{"formula": "interstitial H in non-crystalline In-Zn oxide of metal ratio In:Zn = 5:1", "case": "structure 4, 174 atoms per cell", "xc": "HSE06 + transition-state theory with r2SCAN prefactors", "remark": "a learned potential made the glass; the activation energy is too high, to judge by measurements", "activation energy of the defect's diffusivity (charge +1, 100 to 400 °C) [eV]": 1.29, "log10 of the diffusivity's Arrhenius prefactor in cm²/s (charge +1, 100 to 400 °C)": -1.8}